In3BSbAs3 [R3m]; HSE06 (remark: doubtful); theoretical band gap Eg 0.35 eV
Ti4NbS5Se5 [#156]; HSE06; theoretical band gap Eg 0.00 eV
SrCO3 (strontium carbonate) [#160], uniaxially strained by +2% along [1-100]; HSE12s; theoretical band gap Eg 6.70 eV
TlAlS2 [#119], cell parameters taken from KAlS2; HSE06; theoretical band gap Eg 2.28 eV